Simulation summary

Cu1 In3 Sc2 [Pmm2] by r²SCAN => elastic constant (C44) 32.8 GPa, elastic constant (C55) 44.4 GPa, elastic constant (C66) 48.2 GPa
Ba4CoI2O12 [R-3m] by HSE => calculated least direct gap 3.09 eV, calculated band gap with spin-orbit coupling 3.01 eV
Ba1 Fe4 O7 Y1 [P21] by r²SCAN+U => nearest neighbours (Fe–O) 1.88 Å, nearest neighbours (Y–O) 2.24 Å, nearest neighbours (Ba–O) 2.71 Å
As1 P4 Y1 [P21/m] by HSE => calculated band gap 0.79 eV